DFT results

crystal; symmetry; case; theory; QTAIM atomic charge q(Mn) [e]; nearest Mn–Cu separation [Å]; local magnetic moment on Mn [μB]; expansion perpendicular to the sheet [Å]
copper (Cu); Fm-3m; (100) cleavage through a layer of substitutional Mn on Cu sites, 3.92 Mn per nm² or 1 per 4 primitive cells of the plane, neutral cell, cut between atomic planes 1.79 Å apart, with Mn in the crystal before cleaving; r²SCAN; 0.70; 2.527; 3.81; 0.13